Computed values

intergranular Sn in bcc Mo (Σ19 (116)[1-10] symmetric tilt boundary), solute coverage of 1.63 nm⁻² by PBEsol (remark: the same calculation in r2SCAN missed its lab check) → most negative segregation energy among the sites, from the most stable site in bulk Mo (negative = attractive) -1.18 eV